Q: What does BEEF-vdW on rev-vdW-DF2 geometries give for an ordered monolayer of the phosphonic acid C6H7O3P (R-PO(OH)2 → RPO3* + H2, R = phenyl) on bare Cu(111) (4.55 molecules per nm², 2 per cell) (remark: not checked against measurements)?
A: The per-molecule reaction energy ΔEr (from the uncoated surface and gaseous reactant, ΔEr < 0 favorable) is -0.57 eV and the work function Φ of the uncoated substrate is 4.99 eV.